DFT results

Pt2Al3 [P-3m1], pair made of an Al vacancy and O in an interstitial position (V_Al–O_i), Al vacancy on the 2d site by PBEsol (remark: not checked against measurements; a lower pair with a displaced host atom isn't counted; only metastable, as the same atoms are lower as a pair) -> formation energy relative to that of O's most stable site (extreme Pt-rich limit, where a native defect costs no energy) 1.21 eV, formation energy relative to that of O's most stable site (extreme Al-rich limit, where a native defect costs no energy) 4.35 eV, formation energy relative to that of O's most stable site (chemical potentials midway between their two extremes) 2.47 eV